## gas-phase reaction TiCl3(NHtBu) → TiCl3 + NHtBu
r2SCAN-D4//PBE0-D3(BJ) results
remark: not checked against measurements
bond dissociation enthalpy at 298 K: 331.8 kJ/mol

## the reaction MoO2Cl2* → MoO2Cl* + Cl* on Mo(321)
harmonic transition-state theory on optB88-vdW//rev-vdW-DF2 results
remark: the same calculation in rev-vdW-DF2 missed its lab check on barriers; it probably has a faster way to split; no saddle, as the path falls straight to the products
log10 of the forward rate constant in s⁻¹ (200 °C): 10.9
log10 of the forward rate constant in s⁻¹ (300 °C): 11.3
log10 of the forward rate constant in s⁻¹ (400 °C): 11.5
log10 of the backward rate constant in s⁻¹ (300 °C, per site at unit coverages): 5.0
log10 of the reaction probability per collision from the gas (300 °C): 0.0

## an isolated pair of neutral Ga and Ir atoms, lowest electronic state found, relative to the separate atoms
scalar-relativistic LDA results
remark: not checked against measurements
interaction energy (0.8 Å apart): 468.2 eV
interaction energy (0.9 Å apart): 281.9 eV

## Al3Nb [I4/mmm], antisite disorder, D022 structure, long-range order parameter 0.50, where 1 is ordered and 0 random
DFT (PBEsol) results
remark: a cell changed shape, which a film might not allow
density of states at the Fermi level: 0.46 states/(eV atom)
energy above the perfect crystal: 0.239 eV/atom